Computed values

formula; symmetry; theory; result
monoclinic Sr2Ga2Sn3; C2/m; r²SCAN; "interband ε2 (3 eV) 18; interband ε2 (5 eV) 4.9"
ScPd4Sn; C2/m; r²SCAN; "interband ε2 (3 eV) 15; interband ε2 (5 eV) 7.0"
orthorhombic PtZnAl2; Cmcm; r²SCAN; "interband ε2 (0.5 eV) 48; interband ε2 (0.75 eV) 25; interband ε2 (1 eV) 18; interband ε2 (1.25 eV) 25; interband ε2 (1.5 eV) 32; interband ε2 (2 eV) 22"
Ba6Au5Bi; Immm; r²SCAN; "interband ε2 (3 eV) 4.2; interband ε2 (5 eV) 4.8"
Zr5Si3P; P63/mcm; r²SCAN; "interband ε2 (0.5 eV) 41; interband ε2 (0.75 eV) 32; interband ε2 (1 eV) 30; interband ε2 (1.25 eV) 25; interband ε2 (1.5 eV) 24; interband ε2 (2 eV) 21"
tetragonal Sc3AgAu2; P4/mmm; r²SCAN; "interband ε2 (0.5 eV) 64; interband ε2 (0.75 eV) 23; interband ε2 (1 eV) 9.3; interband ε2 (1.25 eV) 5.9; interband ε2 (1.5 eV) 6.3; interband ε2 (2 eV) 5.1"
orthorhombic Sc6RuCu5; Cmmm; r²SCAN; "interband ε2 (3 eV) 8.5; interband ε2 (5 eV) 8.4"
SrCuAu2; R-3m; r²SCAN; "interband ε2 (0.5 eV) 18; interband ε2 (0.75 eV) 44; interband ε2 (1 eV) 39; interband ε2 (1.25 eV) 27; interband ε2 (1.5 eV) 22; interband ε2 (2 eV) 8.3"
β-uranium sesquinitride; -; r²SCAN; "interband ε2 (3 eV) 10; interband ε2 (5 eV) 8.7"
Rh2As; Pnma; r²SCAN; "interband ε2 (0.5 eV) 50; interband ε2 (0.75 eV) 53; interband ε2 (1 eV) 34; interband ε2 (1.25 eV) 26; interband ε2 (1.5 eV) 22; interband ε2 (2 eV) 23"
YMg2Zn9; R-3m; r²SCAN; "interband ε2 (0.5 eV) 80; interband ε2 (0.75 eV) 60; interband ε2 (1 eV) 42; interband ε2 (1.25 eV) 41; interband ε2 (1.5 eV) 37; interband ε2 (2 eV) 33"
trigonal AgMnSe2; P-3m1; r²SCAN; "interband ε2 (0.5 eV) 59; interband ε2 (0.75 eV) 35; interband ε2 (1 eV) 11; interband ε2 (1.25 eV) 7.7; interband ε2 (1.5 eV) 4.7; interband ε2 (2 eV) 3.9"